Computed values

amorphous Hf₀.₅Zr₀.₅O₂ film on amorphous SiO₂, Zr atom (bonded to 6 O at 1.92 to 2.25 Å; 2.2 Å from the defect's centre; 4.7 Å into the amorphous Hf0.5Zr0.5O2 from the other interface) at an O vacancy (charge +2; 5.6 Å into the amorphous Hf0.5Zr0.5O2 from the interface) in a stack by hybrid DFT (HSE06) (remark: one small model of the interface; includes a wider rearrangement of the stack) -> ground-state intrinsic atomic orbital charge q_IAO of Zr 1.64 e